First-principles data

revTPSS predicts that LaYN2 (space group P4/mmm) has a volume per atom of 16.7 Å³/atom.
GW (G₀W₀@PBE) gives Sc2Ge2Se5 (space group P-3m1) (remark: doubtful: differences from other cells or methods may come from unequal k-meshes, smearings or other settings) a theoretical minimum direct band gap of 1.081 eV.
DFT (r2SCAN) gives Mg6ZnO7 (space group R-3m) (-1% [11-20] uniaxial strain) a lattice constant c of 51.14 Å, a volumetric mass density of 4.123 g cm⁻³, a mean nearest-neighbor separation of 2.093 Å, a smallest first-neighbour distance of zinc of 2.121 Å, a first-shell Zn bond distance (max.) of 2.144 Å and a mean lateral strain ε_lat of 0.199 %.
MACE-MPA-0 (machine-learned potential) gives TiW2 (space group Fmmm) (remark: without LO-TO splitting) a highest phonon wavenumber at q = 0 (without LO–TO splitting) of 239 cm^-1.
DFT-PBE predicts that TaNbN2 (space group Amm2) has a formation energy from the elements of -1.11 eV atom⁻¹.
PBE+U predicts that Rb2SrCo2F8 (space group R-3m) has an a-axis lattice constant of 6.195 Å and a lattice constant c of 21.77 Å.
PBEsol+D3 gives CdHgZnS3 (space group P3m1) (remark: doubtful: it includes the strain energy of another functional's geometry) a formation energy from the elements of -0.57 eV atom⁻¹.
DFT-PBE predicts that Li2PdIn (space group F-43m) (+2.25% [111] uniaxial strain) has a theoretical band gap E_g of 0.00 eV.
rev-vdW-DF2 predicts that TiSn3S7Se (space group P3m1) (ε = -4.5% along [11-20], all other strain components zero) (remark: doubtful) has a total energy per atom referenced to zero strain of 19.36 meV/atom.
GFN1-xTB (tight binding) predicts that In4PAs3 (space group R3m) (remark: without LO-TO splitting) has a highest phonon wavenumber at q = 0 (without LO–TO splitting) of 335 cm^-1.
DFT-PBEsol predicts that sinoite (Si2N2O) (under biaxial strain of +1% in the (001) plane) (remark: without LO-TO splitting) has a highest phonon wavenumber at q = 0 (without LO–TO splitting) of 1042 cm^-1.
LDA+U predicts that CrFeO3 (space group R3c) (under biaxial strain of -1% in the (0001) plane) has a maximum local spin moment of 4.089 μ_B.
DFT (LDA) gives a 2D sheet of Sb2S3 (uniaxially strained in-plane by +2%, normal to a shortest lattice vector, remaining dimensions unchanged) an ionization potential of 5.57 eV.
DFT (r2SCAN) gives TaNbS5 (space group Imma) (remark: doubtful: the average over energy may be far from the value at the Fermi level itself, and can even change the other way) a N(E) within ~0.4 eV of E_F of 0.377 states/eV per atom.
DFT-PBEsol predicts that Pb2HfSnO6 (space group P4/mmm) has a volumetric mass density of 9.792 g cm⁻³, a mean nearest-neighbor separation of 2.207 Å, an a-axis lattice constant of 4.104 Å, a lattice constant c of 8.133 Å and a Sn-site bond length averaged over the 6 nearest neighbours of 2.042 Å.
DFT-PBEsol gives MgCd2ZnTe4 (space group Cm) a formation energy from the elements of -0.48 eV atom⁻¹.
DFT-PBEsol predicts that a sheet of SrBi2Se4 has a theoretical band gap E_g of 1.13 eV.
MACE-MPA-0 (machine-learned potential) predicts that Mn3Co3Pt2 (space group P4mm) (under biaxial strain of +2% in the (001) plane) (remark: not the ground state) has a total energy per atom referenced to zero strain of 5.508 meV/atom and a half-trace of the in-plane stress tensor (compression negative) of 3.178 GPa.
DFT-PBEsol gives CSi3 (space group R3m) a volumetric mass density of 2.798 g cm⁻³, a mean nearest-neighbor separation of 2.014 Å, an a-axis lattice constant of 3.327 Å, a lattice constant c of 17.88 Å and a C-site bond length averaged over the 4 nearest neighbours of 1.974 Å.
PET-OMat-S (machine-learned potential) predicts that Ta2WC3 (space group P-3m1) has a bulk modulus K of 340 GPa.
PW91 predicts that a 2D sheet of CuAlTe2 (uniaxial strain ε_yy = +1.5%, y in-plane and ⊥ shortest lattice vector) has a hole conductivity effective mass (directional harmonic mean) of 0.396 m0 and a total energy per atom referenced to zero strain of 1.443 meV/atom.
PBE+D3(BJ) predicts that In2SeS (space group P-6m2) (remark: without LO-TO splitting) has a highest phonon wavenumber at q = 0 (without LO–TO splitting) of 273 cm^-1.
HSE06@PBE gives Zn4S2SeTe (space group P3m1) (P3m1-ordered, unlike-pair fraction 30%) a theoretical band gap E_g of 1.04 eV.
PBE+D3(BJ) gives rock-salt KF (under biaxial strain of +3.6% in the (111) plane) a theoretical minimum direct band gap of 5.954 eV. As measured, unstrained KF (Fm-3m) has a band gap of 10.8 eV.